Relaxed structures from a DFT study of interstitial H near the interface of SiO2 on Si(111)

They can include metastable forms and reference structures, such as a clean host or a free molecule. Learned potentials proposed many of the starting structures, and made any amorphous part.

A periodic cell (H13O170Si364, charge -1), relaxed in HSE06:
547
Lattice="11.5491 13.3358 0 -11.5491 13.3358 0 -0.2515 0.7446 30.4363" pbc="T T T"
Si 1.692 16.958 0.372
Si -2.027 3.618 0.567
Si -2.006 16.938 0.556
Si -0.112 0.288 0.709
Si 0.016 6.904 0.746
Si -2.001 10.24 0.68
Si -5.967 10.341 0.708
Si 1.833 10.289 0.741
Si 5.593 10.348 0.711
Si -3.942 13.555 0.66
Si -0.123 13.629 0.713
Si 7.595 13.553 0.665
Si -1.976 23.607 0.696
Si 1.943 3.461 0.762
Si 3.753 6.939 0.752
Si -7.775 13.738 0.81
Si 3.773 13.742 0.756
Si -5.893 16.941 0.847
Si 5.617 16.925 0.804
Si 0.049 20.27 0.776
Si 3.717 20.26 0.771
Si 1.832 23.62 0.756
Si -3.949 6.861 0.874
Si -3.929 20.19 0.869
Si -3.987 9.17 1.386
Si 7.578 9.174 1.365
Si 1.848 12.535 1.44
Si -3.914 15.817 1.402
Si 7.609 15.817 1.39
Si -0.09 15.859 1.446
Si -0.103 2.514 1.45
Si 1.891 5.729 1.494
Si -1.95 5.805 1.489
Si -0.075 9.142 1.492
Si -7.812 9.153 1.533
Si 3.739 9.162 1.529
Si -9.703 12.53 1.457
Si -5.877 12.533 1.511
Si -2.016 12.465 1.471
Si 5.654 12.542 1.517
Si 9.53 12.488 1.48
Si -1.925 19.137 1.466
Si -0.08 22.495 1.528
Si 3.634 15.931 1.573
Si 1.875 19.048 1.554
Si 5.643 19.143 1.576
Si -5.89 19.161 1.598
Si -7.744 15.848 1.777
Si -0.088 2.498 3.826
Si -1.973 5.802 3.844
Si -0.085 9.147 3.843
Si -3.95 9.161 3.778
Si 7.611 9.165 3.763
Si -9.708 12.505 3.828
Si -2.012 12.481 3.828
Si 1.838 12.51 3.809
Si 9.54 12.489 3.835
Si -3.907 15.813 3.79
Si -0.078 15.827 3.811
Si 7.628 15.812 3.777
Si -1.959 19.137 3.827
Si 1.866 5.781 3.857
Si -7.786 9.158 3.877
Si 3.766 9.159 3.872
Si -5.864 12.505 3.865
Si 5.684 12.508 3.863
Si 3.764 15.836 3.891
Si 1.876 19.137 3.887
Si -5.867 19.162 3.926
Si 5.669 19.155 3.907
Si -0.08 22.49 3.87
Si -7.766 15.829 4.063
Si -3.921 4.7 4.595
Si -2.022 8.043 4.597
Si 1.841 8.023 4.613
Si -5.851 8.054 4.638
Si 5.706 8.066 4.637
Si -7.791 11.39 4.64
Si -3.935 11.37 4.612
Si -0.077 11.38 4.605
Si 3.752 11.393 4.631
Si 7.613 11.372 4.605
Si -1.993 14.71 4.607
Si 1.837 14.717 4.638
Si 5.701 14.729 4.63
Si 9.54 14.714 4.609
Si -3.904 18.04 4.598
Si -0.056 18.032 4.647
Si -2.021 21.375 4.597
Si 1.843 21.367 4.643
Si -0.08 24.721 4.622
Si -0.066 4.7 4.651
Si 3.774 4.728 4.735
Si -9.733 14.706 4.671
Si -5.807 14.71 4.678
Si 3.772 18.033 4.708
Si -3.918 4.709 6.955
Si -0.07 4.706 6.998
Si -2.012 8.042 6.968
Si 1.846 8.032 6.967
Si -5.847 8.053 6.991
Si 5.707 8.059 6.991
Si -7.785 11.384 6.999
Si -3.927 11.366 6.972
Si -0.083 11.377 6.962
Si 3.763 11.384 6.99
Si 7.624 11.368 6.965
Si -9.724 14.701 7.024
Si -5.826 14.702 7.02
Si -2.003 14.705 6.968
Si 1.835 14.703 6.996
Si 5.708 14.71 6.983
Si 9.542 14.711 6.97
Si -3.911 18.046 6.958
Si -0.07 18.04 6.992
Si 3.778 18.04 7.035
Si -2.011 21.377 6.967
Si 1.848 21.377 6.986
Si -0.083 24.717 6.977
Si 3.775 4.719 7.058
Si 1.833 10.255 7.747
Si -0.102 0.254 7.792
Si -2.003 3.599 7.752
Si 1.845 3.594 7.793
Si -3.929 6.928 7.769
Si -0.078 6.937 7.759
Si 3.778 6.95 7.778
Si -5.852 10.273 7.775
Si -1.999 10.264 7.763
Si 5.697 10.279 7.771
Si -7.774 13.605 7.79
Si -3.909 13.58 7.776
Si -0.091 13.59 7.774
Si 3.775 13.607 7.779
Si 7.625 13.588 7.756
Si -5.825 16.936 7.764
Si -1.999 16.93 7.752
Si 1.846 16.926 7.783
Si 5.72 16.932 7.761
Si -3.927 20.265 7.772
Si -0.077 20.27 7.759
Si 3.776 20.272 7.771
Si -2.002 23.599 7.764
Si 1.834 23.597 7.763
Si -2.001 3.603 10.1
Si 1.849 3.596 10.137
Si -3.928 6.933 10.135
Si -0.065 6.937 10.117
Si 3.779 6.936 10.122
Si 1.827 10.245 10.101
Si -5.848 10.271 10.13
Si -1.996 10.267 10.129
Si 5.701 10.274 10.127
Si -3.92 13.579 10.123
Si -0.098 13.584 10.133
Si 3.776 13.603 10.144
Si 7.625 13.583 10.11
Si 11.447 13.585 10.147
Si -5.819 16.934 10.107
Si -2 16.935 10.099
Si 1.849 16.93 10.128
Si 5.73 16.931 10.103
Si -3.928 20.269 10.136
Si -0.065 20.271 10.117
Si 3.779 20.265 10.116
Si -1.997 23.603 10.129
Si 1.828 23.585 10.112
Si -7.775 13.604 10.155
Si -0.09 2.487 10.886
Si -1.987 5.83 10.885
Si 1.862 5.82 10.912
Si -0.088 9.144 10.943
Si -7.784 9.155 10.875
Si -3.917 9.164 10.914
Si 3.765 9.161 10.877
Si -9.714 12.465 10.888
Si -5.844 12.486 10.935
Si 1.838 12.463 10.877
Si 5.706 12.489 10.931
Si -3.903 15.802 10.887
Si -0.089 15.819 10.882
Si 7.645 15.802 10.884
Si -7.748 15.853 10.892
Si 3.8 15.852 10.885
Si -5.858 19.144 10.911
Si 5.692 19.141 10.908
Si -1.986 19.161 10.883
Si 1.862 19.152 10.908
Si -3.918 22.501 10.913
Si -0.089 22.479 10.943
Si -2.019 12.479 10.956
Si 9.522 12.479 10.954
Si -0.082 2.488 13.226
Si -1.969 5.833 13.232
Si 3.76 9.155 13.214
Si -9.721 12.446 13.23
Si 1.829 12.444 13.221
Si -3.889 15.796 13.233
Si -0.083 15.82 13.223
Si 7.661 15.797 13.23
Si -7.732 15.879 13.237
Si 3.816 15.878 13.23
Si -1.968 19.163 13.227
Si 3.76 22.488 13.213
Si 1.875 5.817 13.271
Si -0.102 9.132 13.319
Si -3.912 9.167 13.275
Si -5.846 12.488 13.299
Si -2.046 12.486 13.328
Si 5.706 12.488 13.296
Si 9.5 12.486 13.328
Si -5.864 19.132 13.269
Si 5.686 19.13 13.266
Si 1.876 19.151 13.268
Si -3.912 22.503 13.273
Si -0.101 22.467 13.318
Si -9.663 14.709 13.839
Si 1.887 14.707 13.833
Si -3.886 4.695 13.931
Si -5.854 8.043 13.942
Si 5.694 8.045 13.943
Si -3.887 18.03 13.93
Si -0.054 4.704 14.021
Si 1.866 8.036 14.048
Si -7.783 11.357 14.02
Si 3.767 11.36 14.018
Si -5.832 14.74 14.025
Si 5.717 14.741 14.019
Si -0.052 18.036 14.019
Si 1.866 21.37 14.047
Si -2.038 8.014 14.132
Si -0.119 11.373 14.062
Si -1.975 14.722 14.111
Si 9.575 14.723 14.106
Si -2.037 21.344 14.12
Si -0.121 24.707 14.064
Si -3.96 11.356 14.18
Si 7.59 11.353 14.184
Si -7.781 18.066 14.184
Si 3.769 18.063 14.179
Si -9.62 14.682 16.12
Si 1.929 14.68 16.114
Si -3.861 17.993 16.242
Si 7.69 17.995 16.244
Si -5.858 8.04 16.257
Si 5.692 8.043 16.259
Si -0.02 4.713 16.367
Si 1.879 8.037 16.4
Si -7.812 11.342 16.365
Si 3.737 11.345 16.362
Si -0.178 11.364 16.418
Si -5.833 14.75 16.368
Si 5.716 14.75 16.362
Si -0.016 18.043 16.366
Si 1.879 21.372 16.399
Si -0.177 24.696 16.422
Si -2.074 7.949 16.528
Si -1.943 14.743 16.502
Si 9.609 14.746 16.494
Si -2.072 21.273 16.511
Si -4.005 11.333 16.599
Si 7.551 11.328 16.605
Si -7.78 18.073 16.63
Si 3.77 18.07 16.624
Si -7.749 13.583 17.023
Si 3.8 13.585 17.021
Si 1.765 10.276 17.084
Si -11.478 13.622 17.058
Si 0.072 13.623 17.056
Si -4.099 20.125 17.149
Si 1.766 23.61 17.09
Si 1.815 3.45 17.153
Si -1.933 3.68 17.228
Si -4.1 6.79 17.154
Si -0.038 6.928 17.168
Si -3.936 13.643 17.169
Si 7.618 13.643 17.152
Si 1.82 16.781 17.15
Si -5.751 16.982 17.157
Si -1.933 17.016 17.226
Si 5.8 16.982 17.157
Si -0.037 20.26 17.163
Si 3.855 7.058 17.307
Si -5.991 10.154 17.267
Si -2.062 10.17 17.305
Si 5.558 10.158 17.267
Si 3.853 20.389 17.302
Si -2.055 23.484 17.3
H -7.807 13.615 18.502
H 3.742 13.622 18.5
O -11.003 13.793 18.637
O 0.553 13.789 18.634
O 1.521 2.991 18.729
O -4.638 6.471 18.705
O 1.648 10.305 18.715
O 1.539 16.318 18.727
O -4.633 19.808 18.702
O 1.649 23.642 18.722
O -4.113 13.859 18.794
O 7.449 13.871 18.776
O -5.413 17.225 18.763
O 6.134 17.223 18.765
O -1.821 3.914 18.866
O 4.143 7.456 18.908
O -6.298 9.849 18.88
O 5.246 9.859 18.881
O -1.819 17.254 18.863
O 4.139 20.783 18.904
O -1.985 23.228 18.942
O -2.009 9.972 18.954
Si 0.175 6.825 19.498
Si -10.348 14.963 19.546
Si 1.207 14.957 19.545
Si 0.174 20.162 19.494
Si -4.982 18.519 19.648
Si 6.563 18.517 19.652
Si -7.002 8.729 19.848
H 1.221 5.848 19.876
Si 4.543 8.742 19.852
H 1.214 19.179 19.871
O -1.282 6.271 20.038
O 8.03 11.656 20.006
O -1.286 19.613 20.035
O 0.61 8.287 20.105
Si 1.617 9.567 20.141
O -3.575 11.683 20.114
Si 8.041 13.258 20.129
O 0.617 21.62 20.106
Si 1.623 22.9 20.146
Si -2.022 4.824 20.202
Si -3.517 13.29 20.165
Si -2.02 18.164 20.199
O -2.002 13.79 20.348
O -9 14.432 20.26
O 2.542 14.413 20.273
Si -2.647 10.39 20.378
O 9.53 13.805 20.367
Si -2.627 23.695 20.351
O -3.613 4.918 20.456
O 3.144 9.205 20.515
O -3.611 18.252 20.455
O 3.151 22.535 20.514
O 0.136 1.89 20.724
O 0.136 15.23 20.716
O -6.222 18.724 20.68
O 5.324 18.719 20.685
O -3.56 9.244 21.047
O -6.01 8.493 21.129
O 5.533 8.52 21.137
O -3.564 22.592 21.054
O 1.115 10.658 21.208
O 1.125 23.984 21.222
O -1.493 10.718 21.436
O 7.157 13.684 21.368
O -4.341 13.832 21.405
Si -0.904 14.228 21.439
Si 10.642 14.227 21.448
O -1.483 24.044 21.413
O -1.409 4.149 21.514
O -6.777 14.726 21.548
O -1.403 17.491 21.508
O 4.757 14.685 21.56
Si -8.374 14.797 21.695
Si 3.163 14.775 21.712
O -0.162 26.225 21.949
Si -4.83 9.156 22.047
Si -0.114 11.286 22.022
O -0.157 12.897 21.955
Si -0.114 24.614 22.021
Si 6.715 9.18 22.055
O -8.823 16.292 22.13
O 2.727 16.277 22.139
Si 5.196 18.845 22.295
Si -6.341 18.853 22.29
Si -5.514 14.219 22.401
Si 6.05 14.196 22.376
O 1.406 6.832 22.61
O -5.24 10.615 22.609
O 6.313 10.647 22.614
O -1.525 15.121 22.644
O 1.397 20.164 22.612
O -4.909 6.088 22.702
O 10.034 15.119 22.66
O -4.898 19.441 22.687
O 3.957 6.443 22.774
O -8.897 13.772 22.84
O 3.947 19.773 22.778
Si -1.107 3.35 22.869
O 2.625 13.761 22.861
Si -1.109 16.685 22.86
H 0.637 7.257 22.99
H 0.623 20.578 22.992
O -6.407 17.445 23.077
O 5.125 17.436 23.083
O 0.435 3.44 23.238
O 6.699 15.386 23.235
O 0.432 16.77 23.231
O -5.96 12.97 23.288
O -4.425 8.399 23.439
O 5.627 13.021 23.37
O -4.954 15.339 23.402
O -4.435 21.751 23.447
Si 1.997 3.384 23.518
O 0.031 10.813 23.544
Si 1.992 16.714 23.521
O 0.009 24.149 23.548
Si 2.569 6.339 23.625
Si 2.557 19.672 23.63
Si -5.51 11.559 23.887
Si 6.056 11.577 23.909
Si -4.519 6.898 24.028
Si -4.505 20.239 24.019
O -1.843 4.034 24.115
O 2.463 4.8 24.066
Si 6.049 16.577 24.088
O -1.851 17.362 24.105
O 2.455 18.132 24.069
Si -5.545 16.618 24.161
Si -9.274 14.033 24.402
Si 2.253 14.033 24.426
O -9.199 15.623 24.648
O -3.109 19.666 24.634
O -3.125 6.328 24.652
O -10.791 13.589 24.669
O 0.738 13.596 24.712
O 2.337 15.624 24.658
O -6.735 11.045 24.795
O 4.824 11.059 24.805
H -1.692 13.036 24.843
O -4.309 17.398 24.813
O 7.237 17.389 24.789
O -4.225 11.743 24.865
O 7.352 11.721 24.879
H 9.866 13.106 24.902
O 2.297 24.209 24.948
O 2.388 7.125 25.035
Si 0.731 10.558 24.965
O 2.308 10.864 24.961
O 2.369 20.46 25.039
Si 0.719 23.902 24.966
Si -2.896 4.759 25.07
Si -2.885 18.1 25.07
O -5.722 19.976 25.074
O 5.805 20.008 25.079
O 0.601 8.996 25.297
O -8.239 13.238 25.349
O 5.12 16.009 25.275
O 0.592 22.342 25.306
O 3.298 13.239 25.362
O -6.522 16.21 25.377
Si -8.004 11.653 25.585
Si 3.549 11.659 25.594
Si -0.465 13.025 25.636
Si -0.425 26.397 25.642
O 0.005 11.515 26.04
O 0.012 24.878 26.04
Si 1.483 7.919 26.112
Si 1.473 21.261 26.122
Si -4.024 11.97 26.46
Si 7.552 11.964 26.471
O -2.449 4.618 26.614
O -2.407 17.98 26.608
Si 5.692 19.553 26.638
Si -5.783 19.612 26.658
O -4.057 13.532 26.847
O 7.552 13.529 26.847
Si 5.078 16.458 26.829
O -2.62 11.296 26.903
O 8.949 11.289 26.923
Si -6.453 16.601 26.945
O 5.631 17.973 26.907
O 0.353 7.12 26.977
O -0.685 13.904 26.959
O 11 13.967 26.959
O -5.736 18.049 27.043
O 0.351 20.471 27.002
O -4.501 6.818 27.232
O 2.483 8.573 27.203
O -7.789 11.437 27.176
O 3.769 11.445 27.183
O -4.461 20.343 27.181
O 2.48 21.923 27.202
O 4.399 6.81 27.294
O -5.196 11.246 27.27
O 6.367 11.262 27.28
O 4.365 20.135 27.308
O 3.606 16.352 27.422
O -7.905 16.675 27.621
O -5.634 15.466 27.73
O 5.983 15.465 27.703
O -3.068 15.744 27.749
O -0.583 3.158 27.809
O -0.936 9.35 27.792
O 8.546 15.71 27.827
O -0.6 16.42 27.79
O -0.918 22.709 27.784
Si -2.103 3.695 27.903
O 1.535 14.89 27.9
O -9.957 15.117 27.942
Si -2.1 17.016 27.883
Si 3.776 8.083 28.042
O 4.894 9.236 28.039
Si -6.54 10.829 28.017
Si 5.02 10.841 28.02
Si -4.245 14.691 27.957
Si 7.345 14.67 27.971
Si -0.062 14.911 28.047
Si -0.005 1.664 28.058
O -2.066 7.014 28.108
Si -0.641 7.771 28.088
O -6.666 9.225 28.054
O -3.509 9.165 28.092
Si -2.279 10.222 28.061
Si -0.619 21.139 28.125
Si 3.755 21.414 28.059
Si -2.231 23.599 28.112
O -2.05 20.387 28.177
Si -3.577 7.564 28.284
Si -3.554 20.955 28.333
O -3.469 22.565 28.268
Si 2.725 15.726 28.611
Si -8.846 15.985 28.725
O -2.317 4.418 29.339
O -2.333 17.711 29.327
O -0.439 1.088 29.5
O 0.008 7.618 29.55
O 3.394 7.686 29.545
O -2.172 11.002 29.466
O -6.485 11.353 29.532
O 5.072 11.351 29.537
O -4.219 14.099 29.454
O 7.326 14.065 29.462
O -0.505 14.384 29.505
O 3.559 14.68 29.542
O 2.139 16.924 29.487
O -2.068 24.421 29.487
O 1.991 3.821 29.607
O -8.028 14.929 29.649
O 3.363 21.023 29.559
O 0.046 21.066 29.58
O -4.243 7.273 29.702
H 1.602 10.978 29.686
O -4.283 20.566 29.701
H 1.588 24.327 29.701
H -6.315 17.707 29.805
H 5.32 17.743 29.751
H 0.506 18.451 29.868
